DFT results

When Fe substituting for Ir in IrS2 (space group Pa-3) (1 in 8) is calculated with r2SCAN meta-GGA (remark: doubtful: it includes the strain energy of another functional's geometry), the substitution energy E_sub is -0.04 eV.
We ran r2SCAN meta-GGA on the (001) surface of rock-salt AgCl (space group Fm-3m) (11.2 Å film) and found that its VBM depth below vacuum is 5.83 eV. In experiments on AgCl (Fm-3m), the ionisation energy is 6 eV (photoemission threshold).
When V_Re⁰ in Re2Al (space group No. 139) (27-site supercell, μ_Al at the Al-rich limit) is calculated with DFT (PBE) (remark: doubtful: it includes the strain energy of another functional's geometry), the ΔE_f is 2.53 eV.
We ran DFT-LDA on the (110) surface of Si2N2O (space group Cmc21) (9.3 Å film) and found that its VBM depth below vacuum is 6.94 eV.